Computed values

When Sn₂Pt₃Pd₃ (space group Pmmm) is calculated with r²SCAN, the ratio of absorption cross-section to particle volume for a small sphere suspended in water at wavelengths of 400 to 700 nm is 11 μm²/μm³ and the ratio of absorption cross-section to particle volume for a small sphere suspended in water at wavelengths of 700 to 1350 nm is 2.2 μm²/μm³.